Simulation summary

Task: estimate the vdW-DF result for Hf2ZrTiS8 (space group Pm) (remark: doubtful: the cell and its end members may not have kept one structure).
Answer: alloy formation enthalpy from the P2/m parent compounds HfZrS₄ and HfTiS₄ 6.061 meV atom⁻¹